First-principles data

1. Pb2SnS3 (Pmmn, orthorhombic), (010) surface plane, slab thickness = 18.6 Å: DFT-LDA (remark: doubtful: it includes the strain energy of another functional's geometry) γ_surf 0.43 J/m2
2. In2MnZr2S6 (C2/m, monoclinic): AM05 (remark: not the ground state) net magnetic moment μ 0.45 Bohr magnetons per atom